{"compound": "a single Ti adatom on Si(111), with one H on each top Si atom", "system": "including any reaction with the surface", "method": "r²SCAN+rVV10", "remark": "this method missed its lab check; it reacts with the surface, and a lower structure may well be missing", "adatom adsorption energy vs. free atom, sign chosen so that positive means bound [eV]": 2.43}
{"compound": "isolated Co adatom on the bare TiN(100) surface", "system": "unreacted with the surface", "method": "r²SCAN+rVV10", "remark": "this method missed its lab check", "adatom adsorption energy vs. free atom, sign chosen so that positive means bound [eV]": 2.33}